Calculated properties

[DFT-r2SCAN] orthorhombic Ba₃Pd₄Ge₄ (barium palladium germanide) (Immm): maximum ρλ over the transport axes = 39.3 ×10⁻¹⁶ Ω m²
[DFT-r2SCAN] Ta2Ru5SnB2 (P4/mbm): maximum ρλ over the transport axes = 72.3 ×10⁻¹⁶ Ω m²
[DFT-r2SCAN] tetragonal MoNi₁₂Ga₃ intermetallic (P4/mmm): maximum ρλ over the transport axes = 66.7 ×10⁻¹⁶ Ω m², spin polarization of the current = 17 %
[DFT-r2SCAN] tetragonal Mo₂CuAl₅ intermetallic (P4/mmm): maximum ρλ over the transport axes = 84.1 ×10⁻¹⁶ Ω m²
[DFT-r2SCAN] tetragonal MgCoAl₅ intermetallic (P4/mmm): maximum ρλ over the transport axes = 15.2 ×10⁻¹⁶ Ω m²
[DFT-r2SCAN] Y3Cu8Zn (R3m): maximum ρλ over the transport axes = 17.3 ×10⁻¹⁶ Ω m²
[DFT-r2SCAN] monoclinic Fe₅Al₂SiB₂ (Pm): maximum ρλ over the transport axes = 63.0 ×10⁻¹⁶ Ω m², spin polarization of the current = -2 %
[DFT-r2SCAN] Pd6SnTe2 (I4mm): maximum ρλ over the transport axes = 71.5 ×10⁻¹⁶ Ω m²
[DFT-r2SCAN] trigonal Ti₃CrGa₂C₂ (titanium chromium gallium carbide) (P3m1): maximum ρλ over the transport axes = 104 ×10⁻¹⁶ Ω m²
[DFT-r2SCAN] orthorhombic Mg₂PdCuGe₂ (magnesium palladium copper germanide) (Ibam): maximum ρλ over the transport axes = 15.8 ×10⁻¹⁶ Ω m²
[r²SCAN+rVV10] monoclinic La₆PSe₅ (C2/m): maximum ρλ over the transport axes = 21.0 ×10⁻¹⁶ Ω m²
[DFT-r2SCAN] tetragonal RuCuSn₄ intermetallic (I4/mcm): maximum ρλ over the transport axes = 21.6 ×10⁻¹⁶ Ω m²
[DFT-r2SCAN] orthorhombic IrPd₅Zn₆ intermetallic (Cmmm): maximum ρλ over the transport axes = 15.2 ×10⁻¹⁶ Ω m²
[DFT-r2SCAN] orthorhombic YZrNi₁₀ intermetallic (Pmmm): maximum ρλ over the transport axes = 15.2 ×10⁻¹⁶ Ω m², spin polarization of the current = 14 %
[DFT-r2SCAN] Sr2MgPd3Ga4 (P-4m2): maximum ρλ over the transport axes = 21.4 ×10⁻¹⁶ Ω m²
[DFT-r2SCAN] hexagonal Zr₂PTe (P6₃/mmc): maximum ρλ over the transport axes = 34.1 ×10⁻¹⁶ Ω m²
[DFT-r2SCAN] Au (I4/mmm): maximum ρλ over the transport axes = 8.85 ×10⁻¹⁶ Ω m²
[DFT-r2SCAN] monoclinic LiPa₂PuS₄ (lithium protactinium plutonium sulfide) (P2/m): maximum ρλ over the transport axes = 82.3 ×10⁻¹⁶ Ω m², spin polarization of the current = 63 %
[DFT-r2SCAN] orthorhombic CaSi (calcium silicide) (Cmcm): maximum ρλ over the transport axes = 70.4 ×10⁻¹⁶ Ω m²
[DFT-r2SCAN] monoclinic Ni₈Si₂Sb (C2/m): maximum ρλ over the transport axes = 19.1 ×10⁻¹⁶ Ω m²
[DFT-r2SCAN] orthorhombic Rh₅In₆ intermetallic (Immm): maximum ρλ over the transport axes = 29.3 ×10⁻¹⁶ Ω m²
[DFT-r2SCAN] rhombohedral LaFeCo₂ intermetallic (R3̄m): maximum ρλ over the transport axes = 45.2 ×10⁻¹⁶ Ω m²
[DFT-r2SCAN] tetragonal NiRh₉Ir₂ intermetallic (P4/mmm): maximum ρλ over the transport axes = 11.4 ×10⁻¹⁶ Ω m²
[DFT-r2SCAN] Mg4Pt2InAl (P-6m2): maximum ρλ over the transport axes = 25.8 ×10⁻¹⁶ Ω m²